cesium scandium aluminum telluride Cs2ScAlTe4 (C2, monoclinic)
functional: PET-OMat-S (machine-learned potential)
volume: 45.1 Å³/atom